a single layer of In2S3 adopting an α-In2Se3-type lattice (+2% equibiaxial strain, uniform 180° polarization switching, no cell relaxation) was studied in PBEsol (remark: not checked against measurements), where its switching barrier equals 49.00 meV per 5-atom cell.
an α-In2Se3-type monolayer of In2Se3 (at -4% biaxial strain, uniform polarization reversal at fixed lattice) was studied in r2SCAN (remark: not checked against measurements), where its switching barrier equals 20.66 meV per 5-atom cell.
Within r2SCAN+rVV10, an α-In2Se3-type monolayer of Ga2Se3 (at +2% biaxial strain, uniform polarization reversal at fixed lattice) (remark: not checked against measurements) is found to have a switching barrier of 22.14 meV per 5-atom cell.
a single layer of Ga2S3 adopting an α-In2Se3-type lattice (-4% equibiaxial strain, uniform 180° polarization switching, no cell relaxation) was studied in PBEsol (remark: not checked against measurements), where its switching barrier equals 57.51 meV per 5-atom cell.